| crystal | case | theory | remark | result |
|---|---|---|---|---|
| rearranged form of amorphous Si3N4 with NH2 and NH | one impact of a neutral 25 eV Ne atom, incident along the normal, aimed at a point 0.1 Å from the highest Si atom, on a line that passes 0.60 Å from H 0.7 Å above the top and 0.66 Å from N at the top, slab at 0 K, depths below the host's highest atom, negative above it | r2SCAN molecular dynamics | one trajectory, not a mean; a learned potential made the glass | distance from the projectile to the nearest atom at 0.8 fs 2.79 Å; distance from the projectile to the nearest atom at 5 fs 2.16 Å; distance from the projectile to the nearest atom at 9.3 fs 1.56 Å; distance from the projectile to the nearest atom at 13.6 fs 1.25 Å; distance from the projectile to the nearest atom at 17.8 fs 1.46 Å; distance from the projectile to the nearest atom at 19.7 fs 1.50 Å |
| F-passivated 2×1 Si(100) surface with each dimer atom capped by a single F | one impact of a neutral 25 eV F atom, vertical incidence, aimed 0.1 Å from the highest Si, line passing 0.59 Å from an F at z = +1.5 Å and 0.10 Å from an Si at z = 0 (z up from the top), slab 0 K, depth below the host's top atom, negative above | r2SCAN molecular dynamics | one trajectory, not a mean | distance from the projectile to the nearest atom at 24.9 fs 1.88 Å; distance from the projectile to the nearest atom at 30.9 fs 1.54 Å; distance from the projectile to the nearest atom at 85 fs 1.75 Å; distance from the projectile to the nearest atom at 160 fs 1.70 Å; distance from the projectile to the nearest atom at 329.3 fs 1.69 Å; distance from the projectile to the nearest atom at 445.1 fs 1.57 Å |
| uncovered Mo(110) substrate | one impact of a neutral 50 eV Ar atom, arriving at 90° to the surface plane, directed at a point 0.1 Å from the highest molybdenum atom, line of approach 0.10 Å from top Mo and 1.47 Å from Mo 2.1 Å down from the top, target at 0 K, depths beneath the host's outermost atom, negative toward the vacuum | r2SCAN molecular dynamics | one trajectory, not a mean | distance from the projectile to the nearest atom at 0.8 fs 4.17 Å; distance from the projectile to the nearest atom at 5 fs 3.52 Å; distance from the projectile to the nearest atom at 9.2 fs 2.87 Å; distance from the projectile to the nearest atom at 13.4 fs 2.22 Å; distance from the projectile to the nearest atom at 17.8 fs 1.59 Å; distance from the projectile to the nearest atom at 21.9 fs 1.34 Å |